HSE06-D3//r2SCAN+rVV10 gives EtSH adsorbed on a free monolayer of MoSe2 (coverage 0.66 per nm², intact) (remark: not checked against measurements) an adsorption energy, defined as E(adsorbate/surface) − E(surface) − E(free adsorbate) of -0.50 eV.

rev-vdW-DF2 predicts that SiH3Cl adsorbed on Si-terminated CoSi2(111) precovered with 3.6 CO per nm² (1.12 nm² cell) (remark: this method missed its lab check on clean surfaces) has an energy of adsorption (negative = exothermic) of -0.39 eV and a change in adsorption energy relative to the clean surface (positive = weaker binding) of -0.10 eV.

rev-vdW-DF2//r2SCAN+rVV10 gives trisilylamine adsorbed on hydroxylated hexagonal La2O3(0001), with 10.0 OH per nm² (coverage 0.83 per nm², intact) (remark: not checked against measurements; one of several forms of this termination; the surface is metastable, as it has a lower form; a bond of the surface opens) an adsorption energy, defined as E(adsorbate/surface) − E(surface) − E(free adsorbate) of -0.92 eV.

rev-vdW-DF2 gives SiH2I2 on Si-terminated TaSi2(10-12) with 3.9 preadsorbed N(CH3)2 per nm² (1.53 nm² cell) (remark: this method missed its lab check on clean surfaces; an adsorbed state may be short-lived; it may split as it lands) an energy of adsorption (negative = exothermic) of -0.39 eV.

vdW-DF2 predicts that SiH2(NHtBu)2 adsorbed on W(110), with half a layer of O in threefold hollows (2×1) (coverage 0.59 per nm², intact) (remark: not checked against measurements; at best metastable, as a reacted form is lower in r2SCAN+rVV10) has an adsorption energy, defined as E(adsorbate/surface) − E(surface) − E(free adsorbate) of -0.95 eV.

r2SCAN+rVV10//rev-vdW-DF2 gives NH3 adsorbed on Al/Ni-terminated NiAl(110) precovered with 6.4 NH per nm² (0.94 nm² cell) (remark: the same calculation in rev-vdW-DF2 missed its lab check on clean surfaces; the surface itself rearranges) an energy of adsorption (negative = exothermic) of -0.60 eV and a change in adsorption energy relative to the clean surface (positive = weaker binding) of 0.38 eV.

rev-vdW-DF2 gives SiH2Cl2 adsorbate on the Co/Si-terminated CoSi(100) surface carrying 1.9 C2H5C5H4 per nm² (1.56 nm² cell) (remark: this method missed its lab check on clean surfaces; it may split as it lands) an energy of adsorption (negative = exothermic) of -1.78 eV.

rev-vdW-DF2 predicts that SiHCl3 adsorbed on Si-terminated PtSi(011) (axes b < a < c) precovered with 3.8 CH3 per nm² (1.58 nm² cell) (remark: this method missed its lab check on clean surfaces) has an energy of adsorption (negative = exothermic) of -0.48 eV and a change in adsorption energy relative to the clean surface (positive = weaker binding) of -0.10 eV.

HSE06-D3//r2SCAN+rVV10 predicts that H2 on GaN(0001) terminated by a 3:1 mix of NH2 and NH3 on the top Ga atoms (coverage 0.95 per nm², intact) (remark: not checked against measurements; the slab has an unscreened polarization field) has an adsorption energy, defined as E(adsorbate/surface) − E(surface) − E(free adsorbate) of -0.07 eV.

HSE06-D3//r2SCAN+rVV10 predicts that SiHCl3 adsorbate on F-modified α-cristobalite SiO2(101) (F: 4.9 nm⁻²) (coverage 0.61 per nm², intact) (remark: not checked against measurements) has an adsorption energy, defined as E(adsorbate/surface) − E(surface) − E(free adsorbate) of -0.41 eV.

HSE06-D3//r2SCAN+rVV10 gives Ta(NtBu)(NEt2)3 adsorbed on Si(100)-(2×1), with one F on each dimer atom (coverage 0.42 per nm², intact) (remark: not checked against measurements; at best metastable, as a reacted form is lower in r2SCAN+rVV10) an adsorption energy, defined as E(adsorbate/surface) − E(surface) − E(free adsorbate) of -0.93 eV.

RPBE-D3//r2SCAN+rVV10 gives SiMe2(NMe2)2 adsorbed on bare MgO(100) (coverage 0.71 per nm², intact) (remark: not checked against measurements) an adsorption energy, defined as E(adsorbate/surface) − E(surface) − E(free adsorbate) of -1.31 eV.

rev-vdW-DF2//r2SCAN+rVV10 gives GaMe3 adsorbed on fluorinated wurtzite ZnO(0001), with 5.6 bridging F per nm² (coverage 0.92 per nm², intact) (remark: not checked against measurements; the slab has an unscreened polarization field) an adsorption energy, defined as E(adsorbate/surface) − E(surface) − E(free adsorbate) of -0.93 eV.

RPBE//rev-vdW-DF2 gives RhCl3 adsorbed on Si-terminated MnP-type RhSi(011) (axes b < a < c) precovered with 7.6 CH3 per nm² (1.58 nm² cell) (remark: the same calculation in rev-vdW-DF2 missed its lab check on clean surfaces; the layer rearranges into a higher form than its reference, and a lower one may exist; the search may have missed a lower arrangement of the layer) an energy of adsorption (negative = exothermic) of 0.16 eV.

rev-vdW-DF2 predicts that cyclo[C(CCH2)CHCHCHCH] adsorbed on Ni-terminated δ-Ni2Si(100) (axes b < a < c) precovered with 15.3 Si per nm² (1.05 nm² cell) (remark: this method missed its lab check on clean surfaces; the surface itself rearranges) has an energy of adsorption (negative = exothermic) of -2.41 eV and a change in adsorption energy relative to the clean surface (positive = weaker binding) of 0.59 eV.

RPBE//rev-vdW-DF2 predicts that (CH3)2NNH2 on NH-precovered Mo(110) (10.7 NH/nm²) (1.12 nm² cell) (remark: the same calculation in rev-vdW-DF2 missed its lab check on clean surfaces) has an energy of adsorption (negative = exothermic) of 0.00 eV.